{"compound": "NiPd", "space_group": "P4/nmm", "method": "EAM (force field)", "C44 [GPa]": 79.84, "Voigt-Reuss-Hill Poisson ratio ν_VRH": 0.354, "longitudinal sound speed in the polycrystalline material [km s⁻¹]": 4.652, "polycrystalline shear wave velocity [km s⁻¹]": 2.208, "Debye temperature (elastic) [K]": 314.4}
{"compound": "Cd2ZnSSe2", "space_group": "I-4m2", "method": "SevenNet-l3i5 (machine-learned potential)", "C44 [GPa]": 23.29, "Voigt-Reuss-Hill Poisson ratio ν_VRH": 0.352, "longitudinal sound speed in the polycrystalline material [km s⁻¹]": 3.812, "polycrystalline shear wave velocity [km s⁻¹]": 1.821, "Debye temperature (elastic) [K]": 204.4}
{"compound": "Cu4GeSiO8", "space_group": "I-4", "method": "MACE-MPA-0 (machine-learned potential)", "C44 [GPa]": 34.64, "Voigt-Reuss-Hill Poisson ratio ν_VRH": 0.407, "longitudinal sound speed in the polycrystalline material [km s⁻¹]": 5.400, "polycrystalline shear wave velocity [km s⁻¹]": 2.133, "Debye temperature (elastic) [K]": 314.7}
{"compound": "Mg2GeSiO6", "space_group": "R3", "method": "SevenNet-l3i5 (machine-learned potential)", "C44 [GPa]": 84.45}